Simulation summary

compound & space group & system & method & remark & result & measured \\
\hline
rhombohedral BiSn$_2$Te$_4$ & R$\bar{3}$m, #166 & - & r2SCAN+rVV10 & - & mean atomic volume 33.0 A^3/atom & - \\
tetragonal K$_2$Si$_2$O$_5$ & I4/m, #87 & - & r2SCAN meta-GGA & - & Wulff area fraction of the main facet family 80 %; equilibrium morphology flatness 1 & - \\
columbite-type NiV$_2$O$_6$ & - & neutral vacancy on the Ni sublattice ($\mathrm{v_{Ni}}$) & r2SCAN+U & - & vacancy-induced Δμ$_{tot}$ -4 μ_B & - \\
cubic Ni$_4$Cu$_4$GaAl$_7$ & P$\bar{4}$3m, #215 & element: Cu, hole: whole & r2SCAN, with a whole hole & - & first inflection point of the Cu K-edge with a full core hole 8994.1 eV; energy of the first absorption maximum at the copper K edge in the full-core-hole (FCH) approximation 9009.1 eV; σ$_{abs}$ at the first Cu K-edge XAS peak (FCH) 0.0245 Mb; energy of the strongest Cu K-edge peak (full core hole) 9019.0 eV & - \\
orthorhombic CuAlTeS & Pmc2$_1$, #26 & - & r2SCAN meta-GGA & - & heat of formation -0.61 eV/atom & - \\
kotulskite (PdTe) & P6$_3$/mmc, #194 & - & DFT (PBEsol) & - & compression modulus 117 GPa & - \\
La4SiTe3 & Cmmm & - & r2SCAN meta-GGA & - & mass density 5.97 g cm⁻³; signed distance to the hull of all other phases (positive above) 4 meV per atom; cohesive energy (E$_{coh}$) 5.05 eV/atom; D(E$_F$) 0.44 per eV per atom & - \\
FeInTeO6 & P321 & - & r2SCAN+rVV10 & - & elastic shear modulus 75 GPa; Young's modulus 198 GPa & - \\
orthorhombic Pt$_2$Al & Pnma, #62 & - & r2SCAN meta-GGA & - & mass density 15.84 g cm⁻³; signed distance to the hull of all other phases (positive above) -13 meV per atom; cohesive energy (E$_{coh}$) 5.88 eV/atom; D(E$_F$) 0.36 per eV per atom & - \\
trigonal MnTe$_2$ & P$\bar{3}$m1, #164 & - & r2SCAN+rVV10 & - & mass density 6.49 g cm⁻³; signed distance to the hull of all other phases (positive above) -21 meV per atom; cohesive energy (E$_{coh}$) 3.21 eV/atom; D(E$_F$) 0.41 per eV per atom & MnTe2 (Pa-3): density 6.15 g/cm³ (from lattice constant) \\
α-HgCrO$_4$ & - & - & r2SCAN meta-GGA & - & mass density 6.07 g cm⁻³; signed distance to the hull of all other phases (positive above) -24 meV per atom; cohesive energy (E$_{coh}$) 3.88 eV/atom & density 6.14 g/cm³ \\
monoclinic TlCa$_2$Mo$_2$ReO$_{12}$ & C2/c, #15 & - & r2SCAN meta-GGA & - & compression modulus 51 GPa & - \\
triclinic Ca$_2$Hf$_3$O$_8$ & P$\bar{1}$, #2 & - & HSE06 hybrid DFT & - & theoretical minimum direct band gap 5.40 eV; mass density 7.01 g cm⁻³ & - \\
trigonal In$_4$S$_3$Cl$_3$ & P$\bar{3}$1m, #162 & - & an optimally tuned hybrid (PBE-based, with a spin-orbit correction) & - & min. direct gap minus E$_g$ (optimally tuned hybrid DFT) 0.00 eV & - \\
(112)-oriented orthorhombic Cd$_6$GeTe$_8$ surface & Imm2, #44 & - & r2SCAN+rVV10 & - & surface energy per unit area 0.38 J m-2 & - \\
GdZr6WO16 & I422 & - & HSE06 hybrid DFT & - & theoretical bandgap energy 2.26 eV & - \\
orthorhombic Ti$_3$W$_2$PtB$_8$ & Pmmm, #47 & - & r2SCAN meta-GGA & - & elastic shear modulus 173 GPa; Young's modulus 433 GPa & - \\
orthorhombic SrCaBN$_2$F & Pnma, #62 & - & r2SCAN meta-GGA & - & mass density 3.47 g cm⁻³; signed distance to the hull of all other phases (positive above) 0 meV per atom; cohesive energy (E$_{coh}$) 5.49 eV/atom & - \\
rhombohedral LaNiO$_3$ & R$\bar{3}$c, #167 & double counting: following, kelvin: 600 & r2SCAN+DMFT at 600 K & - & proportion of states on the magnetic ions at the poorer edge of the DMFT band gap, defined as 0 if the gap is absent or set by a broad band 0.00 % & - \\
triclinic NaLiZnB$_2$O$_5$ & P$\bar{1}$, #2 & - & r2SCAN, with faces that a learned potential relaxed and DFT didn't & - & E$_f$ (5 nm NP, from slabs relaxed by MLIP, not DFT) -2.242 eV/atom & - \\
KBa3Cu8S8 & Pm & - & r2SCAN meta-GGA & - & total magnetic moment per atom 0.00 μB/atom & - \\
tetragonal Ba$_2$HgTe$_2$ & P4/nmm, #129 & - & r2SCAN+rVV10 & - & mass density 6.18 g cm⁻³; signed distance to the hull of all other phases (positive above) 70 meV per atom; cohesive energy (E$_{coh}$) 3.66 eV/atom & - \\
monoclinic PbY$_2$F$_8$ & C2/m, #12 & - & G0W0 from r2SCAN & - & theoretical E$_g$^G₀W₀ 9.17 eV & - \\
hexagonal Mn$_5$Ge$_3$ & P6$_3$/mcm, #193 & - & r2SCAN meta-GGA & - & formation energy of the most stable exchange antisite pair 1.94 eV & - \\
monoclinic Fe$_9$O$_{14}$ & P2$_1$/c, #14 & - & r2SCAN+U & - & mass density 5.18 g cm⁻³; signed distance to the hull of all other phases (positive above) 41 meV per atom & - \\
triclinic Na$_{12}$Nb$_4$O$_{15}$(O$_2$) & P1, #1 & - & r2SCAN meta-GGA & - & heat of formation -2.32 eV/atom & - \\
Ge2MoO6 & P21/c & - & r2SCAN+U & - & heat of formation -1.92 eV/atom & - \\
tetragonal Mg$_2$Co$_2$SnGe & P4/nmm, #129 & - & r2SCAN meta-GGA & - & elastic shear modulus 39 GPa; Young's modulus 100 GPa & - \\
(0001)-oriented rhombohedral ScV$_2$C$_2$ surface & R$\bar{3}$m, #166 & - & r2SCAN meta-GGA & - & surface energy per unit area 2.06 J m-2 & - \\
Ba2Gd5Bi2Te5 & I4/mmm & (001) surface & r2SCAN meta-GGA & - & electron work function 1.81 eV & - \\
rhombohedral Ta$_2$VCdP$_2$S$_2$ & R$\bar{3}$m, #166 & spin-restricted & r2SCAN meta-GGA & - & heat of formation -0.93 eV/atom & - \\
trigonal Sc$_6$Mg$_2$B$_8$F & P3m1, #156 & - & r2SCAN meta-GGA & the magnetic order is undecided & site magnetic moment (max.) 0.08 μ_B; magnetisation μ$_{0M}$ 0.03 T; absolute spin polarisation at the Fermi level 0.00 % & - \\